## LiF in Fm-3m, -0.5% biaxial strain in the (001) plane
GW (G0W0 from PBE) results
theoretical smallest direct gap: 13.35 eV
experimental value: unstrained LiF (Fm-3m): band gap = 14.2 eV

## CdSn2ZnO4 in P4mm, at 1.5 GPa
HSE06@PBE results
theoretical smallest direct gap: 1.713 eV

## InAlN2 in P3m1, on the lattice of InGaN2
GW (G0W0 from PBE) results
theoretical smallest direct gap: 1.743 eV
experimental value: Al0.5In0.5N (alloy, wurtzite, P63mc): optical gap = 2.56 eV (film, sputtered on sapphire, degenerate n-type 10^20-10^21 cm-3, Burstein-Moss shifted)

## barium gallium arsenide (BaGa2As2) in P21/c, no. 14
PBE0 results
theoretical smallest direct gap: 2.537 eV